## a-HfO₂ (6.7 OH/nm²), reaction O-[C3H9Si]* + InMe3 → O-InMe2* + [C3H9Si]Me (InMe3 = trimethylindium) at a full inhibitor layer of (dimethylamino)trimethylsilane (bound by SiMe3(NMe2) + H* → SiC3H9* + C2H7N; 2.5 per nm²), 1.19 nm² cell
HSE06-D3(BJ)//r²SCAN+rVV10 results
remark: not checked against measurements; from a constrained structure, not a true saddle; one patch of a glass that a learned potential made
transition-state energy (relative to the separated reactants): 1.01 eV
activation barrier (from the adsorbed state): 1.83 eV